Crystal	Symmetry	Case	Functional	Remark	Result
beta-Ga2O3	C2/m	Be on Ga's site next to a vacancy of O, on the Ga site with 4 O neighbours at a mean 1.84 Å and the O site with 3 Ga neighbours at a mean 1.91 Å, net spin 1 μB at charge 0 and 0 μB at charge -1, in a metastable form at charge -1	HISS	one charge is never the lowest (negative U); the host also self-traps holes; such values missed their lab check	free-to-bound emission linewidth at 0 K (hole capture in charge state -1) 0.57 eV
interstitial Si near the interface of HfO2/SiO2 on Si(001)	-	2.2 Å into the amorphous SiO2 from interface 2, the first interface of SiO2 with HfO2, bonded to 4 O at charge +2, bonded to 2 O at charge 0	HISS	one site in one model; includes a wider rearrangement of the stack; the defect moves or rebonds away from this site; not converged with the cell's size; its depth differs with its charge; the same calculation in HSE06 missed its lab check	U_eff = E(q+1) + E(q−1) − 2E(q) at q = +1 -0.77 eV
rutile germanium dioxide	-	Tc atom occupying a Ge lattice site, charge 0, spin 3/2, about D2h symmetry, nucleus: O with 2 Ge at 1.86 Å and 1 Tc at 1.98 Å, 1.98 Å from the atom with the most spin, mean of 2 alike	r²SCAN on HSE06 geometries	in a test radical the isotropic part was over 25% off the all-electron value	¹⁷O hyperfine coupling (A_xx + A_yy + A_zz)/3 -1.04 MHz; electron–nuclear dipolar coupling constant T for ¹⁷O (A∥ = A_iso + 2T) -2.58 MHz
Ru(acac)3* → Ru(acac)2* + acac* step on ruthenium (0001) bearing 5.0 adsorbed CH₃ per nm²	-	1.59 nm² cell, acac: acetylacetonate	rev-vdW-DF2	the barrier may be too high, as the path starts above the reactants' lowest state; a lower path may have been missed	stretched Ru-O bond length in the TS geometry (bond breaking) 2.48 angstrom; imaginary frequency of the transition state (magnitude, rigid slab) 79 cm^-1; q_Bader(ads) at the TS -0.84 e; E_ZPE(TS) − E_ZPE(IS) -0.04 eV
low-cristobalite SiO₂(101) (single-silanol coverage: 4.9 nm⁻²)	-	band of the Si-O stretch of OH bonded to Si (the higher in wavenumber of 2 such; one mode per cell) at the reacting site after the step O-SiH3* + H2O → O-SiH2(OH)* + H2 (earlier: SiH3(NiPr2) binds at O-H and loses NiPr2 as HNiPr2), slab model with a cell area of 1.6 nm²	DFT-PBEsol	such values missed their lab check in r2SCAN+rVV10; the product may have lower forms	harmonic frequency ω 942 cm^-1
Aurivillius-phase strontium bismuth tantalate	Cmc2₁	Si atom occupying a Bi lattice site	r²SCAN with HSE06 band edges + a hydrogenic model with r²SCAN's band mass	the host's gap is unsure; this method missed its lab check	(+/0) defect level above the top of the valence band 3.77 eV; (+/0) defect level below the bottom of the conduction band 0.00 eV
rock-salt magnesium oxide	-	complex formed by a Sc atom occupying a Mg lattice site and a Sc atom occupying a Mg lattice site, ground-state structure at each charge state q	DD-r²SCAN	the supercell may bias an open shell's anisotropy; not checked against measurements	(dE_f/dε_∥)_min over orientations, (001) biaxial strain, tension positive, q = 0 -181 meV/%; biaxial strain coefficient of the defect formation energy ((001) plane, tensile positive), highest value over all orientations, charge state 0 -170 meV/%; lowest slope of formation energy vs. tensile strain among defect orientations, uniaxial stress along [110], charge 0 -127 meV/%; strain derivative of the defect formation energy for uniaxial stress along [110] (tensile strain positive), charge state 0, maximum over defect orientations -33 meV/%
rutile tin dioxide	-	complex formed by a N atom occupying an O lattice site and a N atom occupying an O lattice site, charge -1, Cs but nearly C2h symmetry, local vibrational mode: the 2nd highest of 2, mainly a stretch of Sn-N	DFT-r2SCAN	its lab check passed, but had no case like this; may lie within the host's longitudinal optical band	harmonic frequency ω 795 cm^-1; harmonic wavenumber ν̃ with a nearby oxygen-16 atom replaced by oxygen-18 790 cm^-1
CH₂CHCHC(ads) → CHCHCHC(ads) + H(ads) on the Pt(111) surface	-	-	rev-vdW-DF2	-	stretched C-H bond length in the TS geometry (bond breaking) 1.58 angstrom; imaginary frequency of the transition state (magnitude, rigid slab) 858 cm^-1; q_Bader(ads) at the TS -0.09 e; E_ZPE(TS) − E_ZPE(IS) -0.21 eV
atomic I adsorbed on Co/Si-terminated CoSi(100) precovered with 1.3 iPr-amd per nm²	-	1.56 nm² cell, iPr-amd: N,N'-diisopropylacetamidinate	optB88-vdW//rev-vdW-DF2	the same calculation in rev-vdW-DF2 missed its lab check on clean surfaces	energy of adsorption (negative = exothermic) -2.77 eV
diamond cubic Si	Fd-3m	Pt on Si's site next to S on Si's site, in its lowest form at each charge	DFT-r2SCAN	the spin is unsure	V_rel (q = 0) -4.4 Å^3; slope of the defect formation energy versus biaxial strain in the (001) plane (tensile positive) for charge state 0 34 meV/%; lowest slope of formation energy vs. tensile strain among defect orientations, uniaxial stress along [110], charge 0 -16 meV/%; strain derivative of the defect formation energy for uniaxial stress along [110] (tensile strain positive), charge state 0, maximum over defect orientations 47 meV/%
NH/TiN(111) (1 ML, bulk-continuation N sites)	-	surface N atom (bonded to 3 Ti, and to Zn of the adsorbate; level with the adsorbate-free surface's top heavy atom) beside the adsorbed product of the step N-H* + ZnEt2 → N-ZnEt* + C2H6, coverage 1.08 × 10¹⁴ cm⁻²	r²SCAN on r²SCAN+rVV10 geometries	an idealized termination; the product may have lower forms	ground-state Bader charge of N -1.49 e; net Bader charge of the core-ionized nitrogen atom, core-hole charge included -1.31 e
InAl₃As₄	P4̄3m	Ru atom occupying an In lattice site, alloy with ordered site occupancies	DD-RSH-CAM	-	free-to-bound emission linewidth at 300 K (hole capture in charge state -1) 0.27 eV
hydroxylated (1̄11) surface of monoclinic HfO₂ with 2.3 terminal OH/nm² and 2.3 bridging OH/nm²	-	band of the C-C stretch of CH3 bonded to C (mixed with the rock of CH3 bonded to C; the lower in wavenumber of 2 such; one mode per cell) at the reacting site after the step OH* + EtSH → SEt* + H2O, slab model with a cell area of 1.3 nm²	DFT-PBEsol	such values missed their lab check in r2SCAN+rVV10; the product may have lower forms	harmonic frequency ω 955 cm^-1
oxygen interstitial (O_i) in a-In-Ga-Zn-O with In:Ga:Zn = 2:1:2	-	site adopting a peroxide structure at charge 0, where one O sits 2.12 Å from Ga and 2.23 Å from In, and the other 1.94 Å from Ga and 1.97 Å from Zn, electron chemical potential at the CBM, energies relative to ½O₂	DFT-HSE06	a learned potential made the glass; not checked against measurements, and a related check on crystals missed; a single hole may be bound too weakly; one site in one model; includes a lasting rearrangement of the glass	defect formation energy, q = -1 0.51 eV
the aqueous cleavage of the Si-Si bond of SiF3-SiH2CH3 (a cluster model of carbon-doped silicon) by HF2⁻	-	3 further explicit waters, etchant at 1 mol/L, associative path	r²SCAN-D4/SMD//B3LYP-D4	this method missed its lab check; the change with temperature is unreliable	log10 k (Eyring, per bond, k in s⁻¹, 80 °C, 1 M etchant) 1.7